Relaxed structures from a DFT study of Mn on Ga's site at the perfect basal screw dislocation in GaN (P63mc)

They can include metastable forms and reference structures, such as a clean host or a free molecule. Learned potentials proposed many of the starting structures, and made any amorphous part.

The defect in the perfect supercell (Ga287MnN288, charge +2, net moment 2 μB), relaxed in r2SCAN:
576
Lattice="16.5425 -15.5511 0 16.5425 15.5511 0 0 0 12.7345" pbc="T T T"
N 18.381 -13.751 0.001
Ga 14.69 -12.95 0
N 14.707 -11.012 0
N 20.207 -11.038 0
Ga 12.861 -10.367 0
Ga 18.381 -10.365 0
N 12.871 -8.419 0
N 18.38 -8.427 0
N 23.891 -8.42 0
Ga 9.195 -7.782 0
Ga 14.707 -7.778 0
Ga 20.218 -7.774 0
N 9.193 -5.827 0
N 14.708 -5.83 0
N 20.217 -5.828 0
N 25.73 -5.828 0
Ga 7.359 -5.193 0
Ga 12.87 -5.187 0
Ga 18.381 -5.182 0
Ga 23.891 -5.188 0
N 7.352 -3.235 0
N 12.868 -3.235 0
N 18.38 -3.233 0
N 23.893 -3.235 0
N 29.409 -3.236 0
Ga 3.666 -2.651 0
Ga 9.197 -2.599 0
Ga 14.706 -2.594 0
Ga 20.218 -2.592 0
Ga 25.729 -2.598 0
N 3.554 -0.605 0
N 9.182 -0.645 0
N 14.704 -0.641 0
N 20.219 -0.64 0
N 25.735 -0.644 0
N 31.245 -0.648 0
Mn 1.838 -0.019 0
Ga 7.357 0 0
Ga 12.867 -0.004 0
Ga 18.381 -0.001 0
Ga 23.893 -0.004 0
Ga 29.387 -0.003 0
N 7.348 1.948 0
N 12.864 1.95 0
N 23.897 1.949 0
N 29.412 1.946 0
N 18.381 1.953 0
Ga 3.721 2.582 0
Ga 9.196 2.589 0
Ga 14.704 2.588 0
Ga 20.219 2.589 0
Ga 25.731 2.588 0
N 9.186 4.54 0
N 14.702 4.543 0
N 20.22 4.545 0
N 25.736 4.541 0
Ga 7.354 5.183 0
Ga 12.864 5.179 0
Ga 18.381 5.178 0
Ga 23.896 5.179 0
N 12.864 7.135 0
N 18.381 7.139 0
N 23.898 7.135 0
Ga 9.188 7.771 0
Ga 14.701 7.767 0
Ga 20.223 7.762 0
N 14.703 9.731 0
N 20.223 9.726 0
Ga 18.381 10.322 0
Ga 12.857 10.357 0
N 18.381 12.295 0
Ga 14.691 12.945 0
N 0.98 -0.605 1.488
N 15.622 -13.606 1.589
Ga 17.439 -12.97 1.63
N 11.951 -11.012 1.592
N 17.468 -11.039 1.583
Ga 15.62 -10.37 1.591
Ga 21.139 -10.37 1.595
N 10.113 -8.419 1.592
N 15.629 -8.426 1.591
N 21.133 -8.426 1.589
Ga 11.95 -7.778 1.592
Ga 17.462 -7.774 1.592
Ga 22.974 -7.778 1.592
N 6.434 -5.823 1.592
N 11.951 -5.827 1.592
N 17.463 -5.828 1.591
N 22.972 -5.828 1.592
Ga 10.114 -5.19 1.592
Ga 15.625 -5.185 1.592
Ga 21.136 -5.184 1.592
Ga 26.646 -5.19 1.592
N 4.59 -3.222 1.587
N 10.11 -3.236 1.591
N 15.624 -3.234 1.592
N 21.137 -3.234 1.592
N 26.651 -3.236 1.592
Ga 6.441 -2.605 1.59
Ga 11.951 -2.597 1.592
Ga 17.462 -2.592 1.592
Ga 22.974 -2.595 1.592
Ga 28.483 -2.601 1.593
N 6.41 -0.646 1.58
N 11.944 -0.643 1.591
N 17.462 -0.64 1.592
N 22.977 -0.642 1.592
N 28.493 -0.646 1.593
Ga 4.604 0.013 1.634
Ga 10.111 -0.005 1.591
Ga 15.624 -0.002 1.592
Ga 21.137 -0.002 1.592
Ga 26.646 -0.005 1.593
Ga 32.123 0.014 1.577
N 4.593 1.945 1.596
N 10.106 1.947 1.592
N 26.655 1.947 1.592
N 15.623 1.952 1.592
N 21.139 1.952 1.592
Ga 6.449 2.594 1.594
Ga 11.949 2.588 1.592
Ga 17.461 2.589 1.592
Ga 22.976 2.588 1.592
Ga 28.485 2.59 1.593
N 6.428 4.538 1.591
N 11.944 4.541 1.592
N 17.461 4.546 1.592
N 22.978 4.543 1.592
Ga 10.108 5.179 1.592
Ga 15.621 5.177 1.592
Ga 21.14 5.177 1.593
Ga 26.652 5.18 1.592
N 10.105 7.132 1.592
N 15.621 7.136 1.592
N 21.14 7.136 1.593
Ga 11.943 7.769 1.592
Ga 17.459 7.761 1.595
Ga 22.98 7.768 1.592
N 11.944 9.725 1.592
N 17.459 9.727 1.595
Ga 15.618 10.352 1.593
Ga 21.143 10.352 1.593
N 15.63 12.329 1.589
Ga 17.466 12.9 1.582
N 18.384 -13.607 3.186
Ga 14.694 -12.956 3.195
N 14.71 -11.013 3.182
N 20.218 -11.012 3.184
Ga 12.865 -10.368 3.184
Ga 18.383 -10.369 3.186
N 12.871 -8.42 3.183
N 18.379 -8.426 3.181
N 23.89 -8.42 3.183
Ga 9.194 -7.781 3.184
Ga 14.706 -7.777 3.184
Ga 20.218 -7.777 3.183
N 9.193 -5.827 3.183
N 14.707 -5.828 3.183
N 20.218 -5.829 3.183
N 25.73 -5.827 3.184
Ga 7.358 -5.193 3.185
Ga 12.87 -5.187 3.184
Ga 18.381 -5.184 3.184
Ga 23.891 -5.187 3.184
N 7.349 -3.234 3.181
N 12.867 -3.235 3.184
N 18.38 -3.234 3.184
N 23.894 -3.235 3.183
N 29.412 -3.234 3.182
Ga 3.683 -2.607 3.192
Ga 9.195 -2.6 3.183
Ga 14.706 -2.594 3.184
Ga 20.218 -2.593 3.184
Ga 25.729 -2.598 3.184
N 3.676 -0.648 3.186
N 9.182 -0.645 3.179
N 14.703 -0.641 3.183
N 20.219 -0.64 3.184
N 25.736 -0.644 3.185
N 31.271 -0.646 3.173
Ga 1.87 0.013 3.213
Ga 7.354 -0.006 3.186
Ga 12.867 -0.004 3.183
Ga 18.381 -0.002 3.184
Ga 23.894 -0.004 3.184
Ga 29.405 -0.005 3.182
N 7.348 1.944 3.183
N 12.864 1.949 3.184
N 23.897 1.949 3.184
N 29.413 1.944 3.182
N 18.381 1.952 3.184
Ga 3.683 2.602 3.194
Ga 9.194 2.587 3.184
Ga 14.704 2.588 3.184
Ga 20.219 2.588 3.184
Ga 25.732 2.587 3.184
N 9.185 4.538 3.183
N 14.702 4.543 3.184
N 20.22 4.544 3.184
N 25.736 4.54 3.184
Ga 7.353 5.183 3.185
Ga 12.864 5.178 3.184
Ga 18.381 5.177 3.185
Ga 23.897 5.178 3.184
N 12.864 7.134 3.184
N 18.382 7.137 3.185
N 23.898 7.134 3.183
Ga 9.188 7.771 3.184
Ga 14.7 7.767 3.184
Ga 20.221 7.767 3.184
N 14.703 9.729 3.183
N 20.219 9.732 3.183
Ga 12.86 10.358 3.184
Ga 18.381 10.352 3.186
N 18.38 12.33 3.178
Ga 14.7 12.945 3.188
N 15.626 -13.604 4.775
Ga 17.455 -12.956 4.787
N 11.953 -11.013 4.775
N 17.463 -11.014 4.774
Ga 15.623 -10.366 4.777
Ga 21.141 -10.365 4.779
N 10.114 -8.42 4.775
N 15.625 -8.42 4.775
N 21.135 -8.419 4.775
Ga 11.95 -7.779 4.776
Ga 17.461 -7.776 4.775
Ga 22.975 -7.777 4.776
N 6.436 -5.826 4.775
N 11.951 -5.827 4.775
N 17.463 -5.828 4.775
N 22.974 -5.827 4.776
Ga 10.114 -5.19 4.776
Ga 15.625 -5.185 4.775
Ga 21.136 -5.185 4.775
Ga 26.647 -5.19 4.776
N 4.595 -3.236 4.776
N 10.109 -3.236 4.774
N 15.624 -3.234 4.775
N 21.137 -3.234 4.775
N 26.653 -3.236 4.775
Ga 6.44 -2.603 4.777
Ga 11.95 -2.597 4.775
Ga 17.462 -2.593 4.776
Ga 22.974 -2.595 4.776
Ga 28.486 -2.601 4.776
N 0.92 -0.646 4.759
N 6.431 -0.647 4.775
N 11.944 -0.643 4.774
N 17.461 -0.641 4.776
N 22.978 -0.642 4.776
N 28.501 -0.646 4.773
Ga 4.607 -0.004 4.789
Ga 10.11 -0.006 4.774
Ga 15.623 -0.003 4.776
Ga 21.138 -0.003 4.776
Ga 26.652 -0.006 4.775
Ga 32.163 0 4.778
N 4.593 1.944 4.775
N 10.106 1.946 4.775
N 26.656 1.947 4.775
N 15.622 1.951 4.776
N 21.139 1.951 4.776
Ga 6.438 2.59 4.777
Ga 11.948 2.587 4.775
Ga 17.461 2.588 4.776
Ga 22.976 2.588 4.776
Ga 28.487 2.588 4.777
N 6.43 4.538 4.775
N 11.944 4.54 4.775
N 17.461 4.544 4.776
N 22.978 4.542 4.776
Ga 10.108 5.179 4.776
Ga 15.622 5.178 4.776
Ga 21.139 5.178 4.776
Ga 26.653 5.179 4.776
N 10.105 7.131 4.775
N 15.622 7.136 4.775
N 21.14 7.136 4.775
Ga 11.943 7.769 4.776
Ga 17.46 7.767 4.776
Ga 22.98 7.767 4.776
N 11.945 9.724 4.775
N 17.462 9.73 4.775
Ga 15.619 10.356 4.777
Ga 21.144 10.355 4.778
N 15.624 12.316 4.775
Ga 17.456 12.944 4.778
N 18.382 -13.609 6.367
Ga 14.699 -12.959 6.367
N 14.708 -11.012 6.367
N 20.217 -11.013 6.367
Ga 12.866 -10.369 6.367
Ga 18.383 -10.364 6.367
N 12.87 -8.42 6.367
N 18.38 -8.42 6.367
N 23.891 -8.42 6.367
Ga 9.195 -7.782 6.367
Ga 14.705 -7.776 6.367
Ga 20.218 -7.774 6.367
N 9.194 -5.828 6.367
N 14.707 -5.827 6.367
N 20.218 -5.826 6.367
N 25.731 -5.827 6.367
Ga 7.359 -5.194 6.367
Ga 12.869 -5.187 6.367
Ga 18.381 -5.184 6.367
Ga 23.892 -5.187 6.367
N 7.353 -3.237 6.367
N 12.866 -3.235 6.367
N 18.38 -3.234 6.367
N 23.895 -3.234 6.367
N 29.41 -3.236 6.367
Ga 3.679 -2.605 6.367
Ga 9.195 -2.6 6.367
Ga 14.706 -2.594 6.367
Ga 20.218 -2.594 6.367
Ga 25.731 -2.598 6.367
N 3.672 -0.648 6.367
N 9.189 -0.646 6.367
N 14.702 -0.642 6.367
N 20.219 -0.641 6.367
N 25.739 -0.644 6.367
N 31.256 -0.646 6.367
Ga 1.843 -0.006 6.367
Ga 7.36 -0.006 6.367
Ga 12.866 -0.004 6.367
Ga 18.381 -0.002 6.367
Ga 23.896 -0.004 6.367
Ga 29.408 -0.005 6.367
N 7.349 1.945 6.367
N 12.864 1.949 6.367
N 23.898 1.949 6.367
N 29.413 1.946 6.367
N 18.381 1.952 6.367
Ga 3.679 2.593 6.367
Ga 9.193 2.587 6.367
Ga 14.704 2.588 6.367
Ga 20.219 2.588 6.367
Ga 25.733 2.586 6.367
N 9.187 4.539 6.367
N 14.702 4.543 6.367
N 20.22 4.544 6.367
N 25.737 4.539 6.367
Ga 7.354 5.182 6.367
Ga 12.864 5.178 6.367
Ga 18.381 5.178 6.367
Ga 23.897 5.178 6.367
N 12.863 7.133 6.367
N 18.381 7.137 6.367
N 23.898 7.133 6.367
Ga 9.188 7.771 6.367
Ga 14.701 7.767 6.367
Ga 20.22 7.767 6.367
N 14.703 9.725 6.367
N 20.219 9.726 6.367
Ga 12.861 10.358 6.367
Ga 18.382 10.356 6.367
N 18.38 12.319 6.367
Ga 14.699 12.948 6.367
Ga 17.455 -12.956 7.948
Ga 4.607 -0.004 7.946
N 15.626 -13.604 7.96
N 11.953 -11.013 7.96
N 17.463 -11.014 7.96
Ga 15.623 -10.366 7.958
Ga 21.141 -10.365 7.955
N 10.114 -8.42 7.959
N 15.625 -8.42 7.959
N 21.135 -8.419 7.96
Ga 11.95 -7.779 7.959
Ga 17.461 -7.776 7.959
Ga 22.975 -7.776 7.959
N 6.436 -5.826 7.959
N 11.951 -5.827 7.959
N 17.463 -5.828 7.96
N 22.974 -5.827 7.959
Ga 10.114 -5.19 7.959
Ga 15.625 -5.185 7.959
Ga 21.136 -5.185 7.959
Ga 26.647 -5.19 7.959
N 4.595 -3.236 7.959
N 10.109 -3.236 7.96
N 15.624 -3.234 7.959
N 21.137 -3.234 7.959
N 26.653 -3.236 7.96
Ga 6.44 -2.603 7.958
Ga 11.95 -2.597 7.96
Ga 17.462 -2.593 7.959
Ga 22.974 -2.595 7.959
Ga 28.486 -2.601 7.959
N 0.92 -0.646 7.976
N 6.431 -0.647 7.96
N 11.944 -0.643 7.96
N 17.461 -0.641 7.959
N 22.978 -0.642 7.958
N 28.501 -0.646 7.961
Ga 10.11 -0.006 7.96
Ga 15.623 -0.003 7.959
Ga 21.138 -0.003 7.959
Ga 26.652 -0.006 7.96
Ga 32.163 0 7.957
N 4.593 1.944 7.959
N 10.106 1.946 7.96
N 26.656 1.947 7.96
N 15.622 1.951 7.959
N 21.139 1.951 7.959
Ga 6.438 2.59 7.957
Ga 11.948 2.587 7.959
Ga 17.461 2.588 7.959
Ga 22.976 2.588 7.959
Ga 28.487 2.588 7.958
N 6.43 4.538 7.959
N 11.944 4.54 7.959
N 17.461 4.544 7.959
N 22.978 4.542 7.959
Ga 10.108 5.179 7.959
Ga 15.622 5.178 7.959
Ga 21.139 5.178 7.959
Ga 26.653 5.179 7.959
N 10.105 7.132 7.959
N 15.622 7.136 7.959
N 21.14 7.136 7.959
Ga 11.943 7.769 7.959
Ga 17.46 7.767 7.958
Ga 22.98 7.767 7.959
N 11.945 9.724 7.959
N 17.462 9.73 7.96
Ga 15.619 10.356 7.957
Ga 21.144 10.355 7.957
N 15.624 12.316 7.959
Ga 17.456 12.944 7.956
N 18.384 -13.607 9.549
Ga 14.694 -12.956 9.54
Ga 18.383 -10.369 9.548
Ga 7.358 -5.193 9.55
Ga 3.683 -2.607 9.543
N 3.676 -0.648 9.548
N 25.736 -0.644 9.55
Ga 1.871 0.013 9.521
Ga 7.354 -0.006 9.549
Ga 3.683 2.602 9.54
Ga 7.353 5.183 9.549
N 18.382 7.137 9.55
Ga 18.381 10.352 9.548
Ga 14.7 12.945 9.546
N 14.71 -11.013 9.552
N 20.218 -11.012 9.55
Ga 12.865 -10.368 9.551
N 12.871 -8.42 9.551
N 18.379 -8.426 9.554
N 23.89 -8.42 9.551
Ga 9.194 -7.781 9.551
Ga 14.706 -7.777 9.551
Ga 20.218 -7.777 9.551
N 9.193 -5.827 9.551
N 14.707 -5.828 9.552
N 20.217 -5.829 9.552
N 25.73 -5.827 9.551
Ga 12.87 -5.187 9.551
Ga 18.381 -5.184 9.551
Ga 23.891 -5.187 9.551
N 7.349 -3.234 9.553
N 12.867 -3.235 9.551
N 18.38 -3.234 9.551
N 23.894 -3.235 9.551
N 29.412 -3.234 9.553
Ga 9.195 -2.6 9.552
Ga 14.706 -2.594 9.551
Ga 20.218 -2.593 9.551
Ga 25.729 -2.598 9.55
N 9.182 -0.645 9.555
N 14.703 -0.641 9.551
N 20.219 -0.64 9.551
N 31.271 -0.646 9.562
Ga 12.867 -0.004 9.551
Ga 18.381 -0.002 9.551
Ga 23.894 -0.004 9.55
Ga 29.405 -0.005 9.553
N 7.348 1.944 9.551
N 12.864 1.949 9.551
N 23.897 1.949 9.551
N 29.413 1.944 9.552
N 18.381 1.952 9.551
Ga 9.194 2.587 9.55
Ga 14.704 2.588 9.551
Ga 20.219 2.588 9.55
Ga 25.732 2.587 9.55
N 9.185 4.538 9.552
N 14.702 4.543 9.551
N 20.22 4.544 9.551
N 25.736 4.54 9.551
Ga 12.864 5.178 9.551
Ga 18.381 5.177 9.55
Ga 23.897 5.178 9.551
N 12.864 7.134 9.551
N 23.898 7.134 9.551
Ga 9.188 7.771 9.551
Ga 14.7 7.767 9.55
Ga 20.221 7.767 9.55
N 14.703 9.729 9.552
N 20.219 9.732 9.552
Ga 12.86 10.358 9.55
N 18.38 12.33 9.557
N 15.622 -13.606 11.145
Ga 17.439 -12.969 11.104
N 11.951 -11.012 11.143
Ga 15.62 -10.37 11.143
Ga 21.139 -10.37 11.14
N 10.113 -8.419 11.143
N 15.629 -8.426 11.143
N 21.133 -8.426 11.146
Ga 11.95 -7.778 11.142
Ga 17.462 -7.774 11.143
Ga 22.974 -7.778 11.143
N 6.434 -5.823 11.143
N 11.951 -5.827 11.143
N 17.463 -5.828 11.143
N 22.972 -5.828 11.143
Ga 10.114 -5.19 11.143
Ga 15.625 -5.184 11.143
Ga 21.136 -5.184 11.143
Ga 26.646 -5.19 11.143
N 4.59 -3.222 11.147
N 10.11 -3.236 11.143
N 15.624 -3.234 11.143
N 21.137 -3.234 11.143
N 26.651 -3.236 11.143
Ga 6.441 -2.605 11.145
Ga 11.951 -2.597 11.143
Ga 17.462 -2.592 11.143
Ga 22.974 -2.595 11.143
Ga 28.483 -2.601 11.142
N 11.944 -0.643 11.143
N 17.462 -0.64 11.143
N 22.977 -0.642 11.142
N 28.493 -0.646 11.141
Ga 4.604 0.013 11.101
Ga 10.111 -0.005 11.143
Ga 15.624 -0.002 11.143
Ga 21.137 -0.002 11.143
Ga 26.646 -0.005 11.142
N 4.593 1.945 11.139
N 10.106 1.947 11.143
N 26.655 1.947 11.143
N 15.623 1.952 11.143
N 21.139 1.952 11.143
Ga 6.449 2.594 11.14
Ga 11.949 2.588 11.143
Ga 17.461 2.589 11.143
Ga 22.976 2.588 11.143
Ga 28.485 2.59 11.141
N 6.428 4.538 11.144
N 11.944 4.541 11.143
N 17.461 4.546 11.143
N 22.978 4.543 11.143
Ga 10.108 5.18 11.142
Ga 15.621 5.177 11.143
Ga 21.14 5.177 11.142
Ga 26.652 5.18 11.142
N 10.105 7.132 11.143
N 15.621 7.136 11.143
N 21.14 7.136 11.142
Ga 11.943 7.769 11.142
Ga 17.459 7.761 11.14
Ga 22.98 7.768 11.142
N 11.944 9.725 11.142
N 17.459 9.727 11.14
Ga 15.618 10.352 11.142
Ga 21.143 10.352 11.141
N 15.63 12.329 11.145
N 17.468 -11.039 11.152
N 0.98 -0.605 11.247
N 6.41 -0.646 11.155
Ga 32.124 0.014 11.157
Ga 17.466 12.9 11.152
